{"compound": "zinc metagermanate", "space_group": "Pnma", "method": "DFT (r2SCAN)", "depth of the self-trapped hole's level [eV]": 1.60, "hole self-trapping energy [eV]": 0.45, "depth of the level of a hole self-trapped on O [eV]": 1.60}
{"compound": "cobalt gallate", "space_group": "Fd3̄m", "system": "gap: HSE06, wavelength: 589, thickness: 500", "method": "an independent-particle absorption spectrum (r²SCAN, shifted to HSE06's gap)", "computed height of the onset of absorption above the band gap [eV]": 0.49, "refractive index at 589 nm": 1.93, "birefringence at 589 nm": 0.000, "measured": "refractive index 1.999 (spinel, single crystal, at 600 nm, ellipsometry)"}